DFT results

formula  space group  method  result
orthorhombic Sr2VS4  Pnn2, No. 34  r²SCAN+rVV10  average frequency weighted by the Sr partial VDOS 104 cm-1; average frequency weighted by the V partial VDOS 275 cm-1; average frequency weighted by the S partial VDOS 219 cm-1
tetragonal NaCuO  I4/mmm, No. 139  r²SCAN  average frequency weighted by the Na partial VDOS 202 cm-1; average frequency weighted by the Cu partial VDOS 172 cm-1; average frequency weighted by the O partial VDOS 435 cm-1
hexagonal ZnTe  P6_422, No. 181  r²SCAN+rVV10  average frequency weighted by the Zn partial VDOS 127 cm-1; average frequency weighted by the Te partial VDOS 113 cm-1
monoclinic Sr4SeS3  C2/m, No. 12  r²SCAN+rVV10  average frequency weighted by the Sr partial VDOS 122 cm-1; average frequency weighted by the Se partial VDOS 130 cm-1; average frequency weighted by the S partial VDOS 199 cm-1
orthorhombic Cu2SnTe3  Imm2, No. 44  r²SCAN+rVV10  ⟨ωph⟩ 120 cm-1; θD (from mean phonon frequency) 230 K; largest gap in the phonon spectrum 0 cm-1; vibrational zero-point energy 22.3 meV per atom; mass-specific isochoric heat capacity at 298 K 0.230 J g⁻¹ K⁻¹
tetragonal MgInGaTe4  I-4, No. 82  r²SCAN+rVV10  average frequency weighted by the Mg partial VDOS 223 cm-1; average frequency weighted by the In partial VDOS 116 cm-1; average frequency weighted by the Ga partial VDOS 162 cm-1; average frequency weighted by the Te partial VDOS 101 cm-1
ZrCuSiAs-type LaMnAsO  P4/nmm, No. 129  r²SCAN  average frequency weighted by the La partial VDOS 131 cm-1; average frequency weighted by the Mn partial VDOS 176 cm-1; average frequency weighted by the As partial VDOS 153 cm-1; average frequency weighted by the O partial VDOS 363 cm-1
triclinic Ca3MgFe2(CO3)6  P-1, No. 2  r²SCAN+U  average frequency weighted by the Ca partial VDOS 209 cm-1; average frequency weighted by the Mg partial VDOS 315 cm-1; average frequency weighted by the Fe partial VDOS 198 cm-1; average frequency weighted by the C partial VDOS 1014 cm-1; average frequency weighted by the O partial VDOS 515 cm-1
pyrochlore Cd2Ta2O7  -  r²SCAN  average frequency weighted by the Cd partial VDOS 98 cm-1; average frequency weighted by the Ta partial VDOS 173 cm-1; average frequency weighted by the O partial VDOS 419 cm-1
tetragonal SrN2  I4/mmm, No. 139  r²SCAN  ⟨ωph⟩ 349 cm-1; θD (from mean phonon frequency) 670 K; largest gap in the phonon spectrum 1008 cm-1; vibrational zero-point energy 65.0 meV per atom; mass-specific isochoric heat capacity at 298 K 0.524 J g⁻¹ K⁻¹
monoclinic LaAs2P3  P2_1/m, No. 11  r²SCAN  average frequency weighted by the La partial VDOS 99 cm-1; average frequency weighted by the As partial VDOS 150 cm-1; average frequency weighted by the P partial VDOS 290 cm-1
MgCr2Te4  Fd-3m  r²SCAN+rVV10  ⟨ωph⟩ 155 cm-1; θD (from mean phonon frequency) 297 K; largest gap in the phonon spectrum 47 cm-1; vibrational zero-point energy 28.8 meV per atom; mass-specific isochoric heat capacity at 298 K 0.259 J g⁻¹ K⁻¹
Pt2Se3S  P-3m1  r²SCAN+rVV10  ⟨ωph⟩ 187 cm-1; θD (from mean phonon frequency) 359 K; largest gap in the phonon spectrum 55 cm-1; vibrational zero-point energy 34.8 meV per atom; mass-specific isochoric heat capacity at 298 K 0.210 J g⁻¹ K⁻¹
CaLa2PtO6  P21/c  r²SCAN  average frequency weighted by the Ca partial VDOS 272 cm-1; average frequency weighted by the La partial VDOS 125 cm-1; average frequency weighted by the Pt partial VDOS 194 cm-1; average frequency weighted by the O partial VDOS 394 cm-1
hexagonal CaAgP  P-62m, No. 189  r²SCAN  average frequency weighted by the Ca partial VDOS 187 cm-1; average frequency weighted by the Ag partial VDOS 83 cm-1; average frequency weighted by the P partial VDOS 228 cm-1
monoclinic Ca2PtRhO6  C2/m, No. 12  r²SCAN  average frequency weighted by the Ca partial VDOS 225 cm-1; average frequency weighted by the Pt partial VDOS 196 cm-1; average frequency weighted by the Rh partial VDOS 255 cm-1; average frequency weighted by the O partial VDOS 456 cm-1